Calculated properties

polar Pca2₁ phase of ZrO₂ with 12.5 cat.% Sc and compensating vacancies on 3.12% of O sites, (111) film, 0% biaxial strain, Zr₂₈Sc₄O₆₂ SQS cell, single domain, axis 1 = long axis, axis 3 ∥ P (fluorite reference) | r2SCAN+rVV10 (remark: not checked against measurements; the polar phase is strongly distorted; functionals disagree widely) | clamped-film piezoelectric coefficient d33,f along the film normal: 2.07 pm/V
polar orthorhombic (Pca21) HfO2 with Gd on 12.5% of the cation sites and compensating vacancies on 3.12% of the O sites, (111) film at 0% biaxial strain, one quasi-random Hf28Gd4O62 cell, single domain, axis 1 the long one and 3 along the polarization as counted from fluorite | r2SCAN+rVV10 (remark: not checked against measurements) | clamped-film piezoelectric coefficient d33,f along the film normal: -0.74 pm/V
polar Pca2₁ phase of HfO₂ with 6.25 cat.% Ba and compensating vacancies on 3.12% of O sites, (111) film, +2% biaxial strain, Hf₃₀Ba₂O₆₂ SQS cell, single domain, axis 1 = long axis, axis 3 ∥ P (fluorite reference) | GGA-PBEsol (remark: not checked against measurements; the polar phase is strongly distorted; functionals disagree widely) | clamped-film piezoelectric coefficient d33,f along the film normal: 2.50 pm/V
polar orthorhombic (Pca21) Hf0.5Zr0.5O2 with Sc on 6.25% of the cation sites and P on 6.25% of the cation sites, stress-free, one quasi-random Hf14Zr14Sc2P2O64 cell, single domain, axis 1 the long one and 3 along the polarization as counted from fluorite | LDA (remark: not checked against measurements; linear only in small strains; functionals disagree widely) | effective thin-film piezoelectric constant d33,f, clamped in plane, along c: -1.82 pm/V